{"compound": "the Σ29 (730)[001] symmetric tilt grain boundary in bcc Mo", "method": "PBEsol", "remark": "not checked against measurements", "work of separation [J/m²]": 4.77}